When the etch step (*N)2(*NH)SiF + H2O(g) → (*N)(*NH)SiF(OH) + *NH (H2O breaking the Si-N back bond (to *N)) on amorphous Si3N4 with 4.3 NH2 and 4.3 NH per nm² (at the Si that starts bonded to F at 1.61, N at 1.70, N at 1.78 and N at 1.82 Å, whose 1.82 Å bond breaks, 1.16 nm² cell) is calculated with RPBE//r2SCAN+rVV10 (remark: r2SCAN+rVV10 missed its lab check on barriers; its edge-sharing tetrahedra may be unusually reactive; one patch of a glass that a learned potential made; one site of one small amorphous model; the surface is metastable, as it has a lower form), the activation energy E_a with respect to the adsorbed reactant state is 1.60 eV, the E_TS (relative to separated reactants) is 1.26 eV and the reverse barrier height is 2.66 eV. We ran rev-vdW-DF2 on the reaction Ni(iPr-amd)* → Ni* + iPr-amd* on Ni-terminated δ-Ni2Si(100) (axes b < a < c) (iPr-amd: N,N'-diisopropylacetamidinate) (remark: this method missed its lab check) and found that its E_a from the adsorbed reactant is 0.52 eV. We ran r2SCAN+rVV10 on GaN:Zn,Hf (12.5 and 12.5 cat%, respectively), layered hexagonal structure with the layers fixed flat (relaxed lattice parameters and positions (zero stress), one Ga36Zn6Hf6N48 SQS, no configurational averaging) and found that its CN_eff(N) is 3.7 and its average first-shell bond length of N is 1.976 Å. We ran transition-state theory on rev-vdW-DF2//r2SCAN+rVV10 on the reaction Ta(NMe2)5 → Ta(NMe2)4* + NMe2* (Ta(NMe2)5 = pentakis(dimethylamido)tantalum) at a full inhibitor layer of butanethiol (bound by BuSH → C4H9S* + ½ H2; 6.1 per nm²) on clean (111) surface of copper (1.48 nm² supercell, gas pressure 10 Pa) (remark: not checked against measurements; a higher saddle may lie on the way; a product has no bond to the surface, and might desorb; a surface atom is drawn up, over an unknown barrier; from a constrained structure, not a true saddle; the product can fall back, so it assumes a further step that takes 1 s; with estimated vibrations) and found that its log10(r_net / s⁻¹) per site at 150 °C, competing reactions neglected is -40.8, its log10(r_net / s⁻¹) per site at 250 °C, competing reactions neglected is -35.9 and its log10(r_net / s⁻¹) per site at 350 °C, competing reactions neglected is -32.5. When an In atom (neighbours O at 2.06, 2.11, 2.12, 2.13 and 2.13 Å; nearest metal In at 3.19 Å; 3.07 Å from the defect) at interstitial H (charge 0; as H on metal; nearest metals Zn at 1.7 Å, In at 2.2 Å, Zn at 2.5 Å, Ga at 2.8 Å and In at 3.1 Å) in low-density amorphous structure of InGaZnO4 at 5.24 grams per cubic centimetre is calculated with HSE06 on r2SCAN geometries (remark: a learned potential made the glass; the structure isn't a minimum in HSE06; this form is never the stable one in HSE06), the s-like net spin within the atom's PAW radius is -0.001 electrons, the n_p↑ − n_p↓ within the atomic PAW sphere is -0.002 electrons and the d spin density integrated over the atom's PAW sphere is 0.000 electrons. We ran ωB97M-V/SMD//B3LYP-D4 on aqueous-phase scission of the silicon–germanium bond in SiH(SiH3)2-GeH3 (a molecular model for SiGe) by HF (1 M etchant, 3 more waters treated explicitly, associative channel) (remark: this method missed its lab check; no saddle was found, so a constrained structure stands in for it) and found that its second-step (Si–Ge bond scission) transition-state electronic energy relative to the reactants at infinite separation is 68.7 kJ/mol. We ran r2SCAN+rVV10 on the etch step (*O)3Si(OH) + HF(g) + H2O(g) → (*O)2SiF(OH) + *OH + H2O(g) (HF breaking the Si-O back bond, with H2O as the proton's relay) on a-SiO2 with a free-OH surface coverage of 1.4 groups/nm² (reaction site: Si, initial bonds to O: 1.62, 1.63, 1.65 and 1.66 Å, bond broken: 1.66 Å, cell area: 1.45 nm²) (remark: one patch of a glass that a learned potential made; one site of one small amorphous model; the surface is metastable, as it has a lower form) and found that its Si-F distance at the transition state (a bond that the reaction forms) is 2.10 Å, its O-H distance at the transition state (a bond that the reaction forms, shorter of two) is 1.28 Å, its O-H distance at the transition state (a bond that the reaction forms, longer of two) is 2.44 Å, its scissile F–H bond length in the transition structure is 1.07 Å, its scissile O–H bond length in the transition structure is 0.97 Å and its scissile Si–O bond length in the transition structure is 1.73 Å. When the reaction AlH(acac)* → Al(acac)* + H* on Al/Co-terminated CoAl(110) (acac: acetylacetonate) is calculated with optB88-vdW//rev-vdW-DF2 (remark: the same calculation in rev-vdW-DF2 missed its lab check), the E_a from the adsorbed reactant is 0.03 eV. We ran LAK on r2SCAN geometries on InP (F-43m) with 6.25% of the In atoms replaced by Cd (1.2×10²¹ cm⁻³) (neutral dopants in a periodic supercell, lattice constants fixed at the undoped r2SCAN+rVV10 values, without SOC) (remark: the same calculation in HSE06 missed its lab check) and found that its ΔE_BM (pristine host, rigid-band model, equal hole density) is 0.461 eV, its Drude effective mass for an equal density of holes in the rigid bands of the undoped host is 0.575 mₑ and its rigid-band unscreened plasma energy of the pristine host at equal hole density is 1.71 eV. We ran harmonic transition-state theory on rev-vdW-DF2 on the reaction SiFN(CH3)2* → SiN(CH3)2* + F* on Si-terminated Mo3Si(110) (remark: this method missed its lab check on barriers) and found that its base-10 logarithm of the forward reaction rate constant in s⁻¹ at 200 °C is 5.0, its base-10 logarithm of the forward reaction rate constant in s⁻¹ at 300 °C is 6.4, its base-10 logarithm of the forward reaction rate constant in s⁻¹ at 400 °C is 7.4 and its log10 of the reverse rate constant in s⁻¹ at 300 °C, per site at unit coverages is 9.1. We ran r2SCAN meta-GGA on the Σ9 (111)/(-1-15)[1-10] asymmetric tilt grain boundary in CsCl-type NiAl and found that its r_max of interstitial sites (site centre to nearest nucleus) is 2.07 Å. We ran B3LYP-D4/C-PCM on the second transition state in the aqueous cleavage of the Si-C bond of Si(OH)3-CH2SiH3 (a cluster model of SiC or SiCO) by OH⁻ with N(CH3)4⁺ (3 further explicit waters, etchant at 1 mol/L, its parts already together, associative path; at this point: Si-C breaks and H transfer) and found that its silicon–carbon separation along the bond to the leaving group is 2.836 Å and its imaginary frequency (absolute value) is 186 cm^-1. We ran HSE06 hybrid DFT on the point defect C_i in zinc-blende SiGe (an ordered alloy, charge +1, spin 1/2, about C2v symmetry, nucleus: C with 2 Si at 1.84 Å and 1 Ge at 1.88 Å, part of the defect and with the most spin) (remark: sensitive to the k-mesh; rough, as it's sensitive to the k-mesh) and found that its principal ¹³C hyperfine coupling constant of smallest magnitude is 13.4 MHz, its ¹³C hyperfine principal value A_2 (intermediate in magnitude) is 13.9 MHz, its A(¹³C) principal value (largest in magnitude) is 169 MHz and its part of the ¹³C hyperfine constant a_iso due to core-electron spin polarization is -62.0 MHz. We ran rev-vdW-DF2 on SiH3(NMe2) adsorbed on Ir(111), with a quarter layer of O in fcc hollows (2×2) (0.98 intact molecules per nm²) (remark: at best metastable, as a reacted form is lower in r2SCAN+rVV10) and found that its shortest N-Ir bond length between adsorbate and surface is 2.31 Å. We ran r2SCAN+rVV10 on an IrAl(110)/Pca2_1-Hf0.5Zr0.5O2(001)/IrAl(110) heterostructure under short-circuit boundary conditions (film thickness 8 cation planes, chemically ordered alloy, CsCl-structured IrAl strained in-plane to match the film, atomically sharp interfaces, single-domain state, P measured from cubic fluorite) (remark: not checked against measurements) and found that its internal electric field along the film normal (positive along the polarization) is 0.0 MV/cm. When the reaction AlCl3F* → AlCl3* + F* on Al-terminated Al3Ti(110) is calculated with rev-vdW-DF2 (remark: this method missed its lab check), the E_a from the adsorbed reactant is 0.25 eV.